LC-ωPBE-D3(BJ)/SMD//B3LYP-D4 run on Ti–O bond cleavage in Ti(OH)F2-OTi(OH)3 (a cluster model of TiO2) by H3PO4 in aqueous solution, 3 further explicit waters, etchant at 1 mol/L, a path on which the metal first binds the new group (remark: this method missed its lab check; the metal has fewer neighbors than in many solids, so may react far more easily than its film; the metal may hold too few waters; ωB97M-V's barriers on metals are below measured ones; forms with a further bridge, which can be much lower, were left out) finished: Gibbs energy barrier at 25 °C (largest rise from the reactants or any minimum reached first) = 56.1 kJ/mol, log10 of the Eyring rate per bond in s⁻¹ (25 °C, 1 mol/L of etchant) = 3.0